First-principles data

cubic ScRhNiZn (F-43m, no. 216), neutral Sc-on-Zn antisite (Sc_{Zn}), 32 atoms per supercell, pure elements as reference | DFT-PBEsol | ΔEf -0.25 eV